{"formula": "ZnHg6Se3Te4", "sg": "Cm", "case": "neutral vacant Te site (Va_Te) (site 1 of 4), 42-atom cell, from the pure elements", "xc": "DFT-r2SCAN", "remark": "doubtful: it includes the strain energy of another functional's geometry", "formation energy [eV]": 1.63}
{"formula": "HgCu2SiS2Se2", "sg": "Fmm2", "case": "Fe dopant on a Si site (Fe_Si), 1 in 4", "xc": "DFT-HSE06", "remark": "doubtful: it includes the strain energy of another functional's geometry", "substitution energy [eV]": 1.21}
{"formula": "Zn2Au2YMg", "sg": "P-3m1", "case": "(11-20) surface, 4.4 Å film", "xc": "PET-MAD-S 1.6 (machine-learned potential)", "surface energy [J/m²]": 1.16}
{"formula": "MnCrIn2O6", "sg": "P1", "case": "N dopant on an O site (N_O) (site 4 of 6), 1 in 18", "xc": "DFT-PBEsol", "calculated gap between filled and empty levels [eV]": 0.032}
{"formula": "tetradymite-type Sb2SeTe2", "xc": "HSE06+D3(BJ)", "calculated gap between filled and empty levels [eV]": 0.169}
{"formula": "Ni2CeGe2", "sg": "I4/mmm", "case": "(100) surface, 4.1 Å film", "xc": "DFT-PBEsol", "mean distance to the nearest neighbour [Å]": 2.384, "distance between the film's outermost nuclei [Å]": 2.662, "shortest distance between two atoms [Å]": 2.324}
{"formula": "CmCl3", "sg": "P6_3/m", "case": "(0001) surface, 8.2 Å film", "xc": "DFT-HSE06", "ionization potential [eV]": 7.78}
{"formula": "ZnHg2CdTe4", "sg": "P-42m", "case": "neutral Zn-on-Hg antisite (Zn_Hg), 32-atom cell, from the pure elements", "xc": "DFT-HSE06", "remark": "doubtful: it includes the strain energy of another functional's geometry", "formation energy [eV]": -0.62}
{"formula": "BiNa2Cs", "sg": "Pmmn", "xc": "PET-OMAD-S+D3(BJ) (machine-learned potential)", "remark": "doubtful: it relaxed to a cell whose proportions differ from the given one's by over 8%", "bulk modulus [GPa]": 14}
{"formula": "SrZn2AlSi", "sg": "I4mm", "case": "(100) surface, 4.2 Å film", "xc": "DFT-r2SCAN", "surface energy [J/m²]": 0.96}
{"formula": "Al2AgCo", "sg": "I-4m2", "case": "Cu dopant on a Co site (Cu_Co), 1 in 9", "xc": "DFT-PBEsol", "density of states within about 0.4 eV of the Fermi level [states/eV per atom]": 0.398}
{"formula": "ZnLiBO3", "sg": "P-1", "case": "Ge dopant on a B site (Ge_B) (site 2 of 2), 1 in 8", "xc": "DFT-HSE06", "calculated gap between filled and empty levels [eV]": 2.122, "net spin moment of the cell [μB]": 1, "largest spin moment on one atom [μB]": 0.127}
{"formula": "Al2Y4O", "sg": "I4/mmm", "xc": "r²SCAN+rVV10", "density of states within about 0.2 eV of the Fermi level [states/eV per atom]": 0.436}
{"formula": "Y3SnGe3", "sg": "Cmcm", "xc": "DFT-PBEsol", "volume [Å³ per atom]": 22.4}
{"formula": "IrKCs2F6", "sg": "Fm-3m", "case": "(110) surface, 6.4 Å film", "xc": "optPBE-vdW", "electron affinity [eV]": 2.41}
{"formula": "PtIr2", "sg": "I4/mmm", "case": "Pd dopant on a Pt site (Pd_Pt), 1 in 9", "xc": "rMS-RPBEl", "remark": "doubtful: it includes the strain energy of another functional's geometry", "substitution energy [eV]": 0.10}
{"formula": "RuZr2Ge2", "sg": "P4/mbm", "case": "neutral H in an interstitial position (H_i), 30-atom cell, from the pure elements", "xc": "PET-MAD-S 1.6 (machine-learned potential)", "formation energy [eV]": -0.47}
{"formula": "FrAsH", "sg": "C2/m", "xc": "DFT-PBEsol", "remark": "without LO-TO splitting", "highest zone-center phonon frequency [cm⁻¹]": 1940}
{"formula": "AgIn5Se8", "sg": "P-42m", "xc": "SCAN", "remark": "doubtful: it includes the strain energy of another functional's geometry", "formation energy [eV per atom]": -0.59}
{"formula": "CrCdTlCl6", "sg": "P312", "case": "(11-20) surface, 6.5 Å film", "xc": "DFT-HSE06", "surface energy [J/m²]": 0.19}
{"formula": "BiSb2GaTe6", "sg": "Cm", "xc": "BEEF-vdW", "remark": "doubtful: it includes the strain energy of another functional's geometry", "formation energy [eV per atom]": -0.14}
{"formula": "Y2IrNi", "sg": "P4/mmm", "case": "Fe substituting for Ni, 1 in 8", "xc": "DFT-r2SCAN", "remark": "doubtful", "net spin moment of the cell [μB]": 2.506}
{"formula": "CoRh4", "sg": "R-3m", "case": "(10-11) surface, 6.9 Å film", "xc": "BEEF-vdW", "remark": "doubtful: it includes the strain energy of another functional's geometry", "surface energy [J/m²]": 2.30}
{"formula": "Pd2AgTe4", "sg": "Fd-3m", "xc": "HSE12s", "density of states within about 0.4 eV of the Fermi level [states/eV per atom]": 0.480}